Computed values

Task: estimate the r2SCAN+rVV10 result for CsRb2HfBr8 [P2/m].
Answer: real part of the dielectric function at 633 nm 2.7 and absorptive part ε_2 of the complex permittivity for 633 nm light 0.07

Q: What does r²SCAN give for Y2Zn2Se [R-3m]?
A: The real part of the dielectric function at 633 nm is -2.7 and the absorptive part ε_2 of the complex permittivity for 633 nm light is 9.0.

Task: estimate the r²SCAN result for BaGaPt2 [#166].
Answer: real part of the dielectric function at 633 nm -4.3 and absorptive part ε_2 of the complex permittivity for 633 nm light 9.7

Task: estimate the r²SCAN result for Ag3Au4Zn2 [#12].
Answer: real part of the dielectric function at 633 nm -18 and absorptive part ε_2 of the complex permittivity for 633 nm light 4.8

Q: What does r²SCAN give for Ge2HfZn [#129]?
A: The real part of the dielectric function at 633 nm is 2.9 and the absorptive part ε_2 of the complex permittivity for 633 nm light is 27.

Q: What does r²SCAN give for In6Mg5Zn [#71]?
A: The real part of the dielectric function at 633 nm is -33 and the absorptive part ε_2 of the complex permittivity for 633 nm light is 27.

Task: estimate the r²SCAN result for CoGe2Ho [#63].
Answer: real part of the dielectric function at 633 nm 2.2 and absorptive part ε_2 of the complex permittivity for 633 nm light 11

Q: What does r²SCAN give for BaPdPtSn2 [#129]?
A: The real part of the dielectric function at 633 nm is -10 and the absorptive part ε_2 of the complex permittivity for 633 nm light is 12.

Task: estimate the r²SCAN result for Rh3Zn2Zr2 [#12].
Answer: real part of the dielectric function at 633 nm 2.1 and absorptive part ε_2 of the complex permittivity for 633 nm light 20

Task: estimate the r²SCAN result for LaPd2Sr [#38].
Answer: real part of the dielectric function at 633 nm 0.21 and absorptive part ε_2 of the complex permittivity for 633 nm light 12

Task: estimate the r2SCAN+rVV10 result for BaSrCuGa [R3m].
Answer: real part of the dielectric function at 633 nm -8.8 and absorptive part ε_2 of the complex permittivity for 633 nm light 9.1

Q: What does r²SCAN give for Al2Ga4Sr [#71]?
A: The real part of the dielectric function at 633 nm is 3.5 and the absorptive part ε_2 of the complex permittivity for 633 nm light is 36.

Q: What does r²SCAN give for ordered Y2Mg0.5Zn0.5Ru [#166]?
A: The real part of the dielectric function at 633 nm is 4.1 and the absorptive part ε_2 of the complex permittivity for 633 nm light is 14.

Task: estimate the r²SCAN result for ordered CaGa0.2Al0.8Si [#187].
Answer: real part of the dielectric function at 633 nm 6.8 and absorptive part ε_2 of the complex permittivity for 633 nm light 9.2

Task: estimate the r²SCAN result for Ba2Pd6SnZn [#12].
Answer: real part of the dielectric function at 633 nm 2.1 and absorptive part ε_2 of the complex permittivity for 633 nm light 19

Q: What does r²SCAN give for LaPdSn2 [#11]?
A: The real part of the dielectric function at 633 nm is 1.4 and the absorptive part ε_2 of the complex permittivity for 633 nm light is 18.

Task: estimate the r²SCAN result for InNTiY2 [#123].
Answer: real part of the dielectric function at 633 nm 3.6 and absorptive part ε_2 of the complex permittivity for 633 nm light 19

Q: What does r²SCAN give for CuIr4Y5 [#123]?
A: The real part of the dielectric function at 633 nm is -9.3 and the absorptive part ε_2 of the complex permittivity for 633 nm light is 9.6.

Task: estimate the r²SCAN result for ordered YMg0.2Zn0.8 [#123].
Answer: real part of the dielectric function at 633 nm 0.74 and absorptive part ε_2 of the complex permittivity for 633 nm light 17

Task: estimate the r²SCAN result for NbNi4Ru [#216].
Answer: real part of the dielectric function at 633 nm -1.8 and absorptive part ε_2 of the complex permittivity for 633 nm light 33

Q: What does r²SCAN give for LaPdSn4 [#63]?
A: The real part of the dielectric function at 633 nm is -7.7 and the absorptive part ε_2 of the complex permittivity for 633 nm light is 28.

Q: What does r²SCAN give for Ag3Ca4In [#25]?
A: The real part of the dielectric function at 633 nm is -9.7 and the absorptive part ε_2 of the complex permittivity for 633 nm light is 9.3.

Q: What does r²SCAN give for Mn2SnTi [#225]?
A: The real part of the dielectric function at 633 nm is -2.3 and the absorptive part ε_2 of the complex permittivity for 633 nm light is 23.

Task: estimate the r²SCAN result for NiAlSi [Pnma].
Answer: real part of the dielectric function at 633 nm 0.11 and absorptive part ε_2 of the complex permittivity for 633 nm light 5.0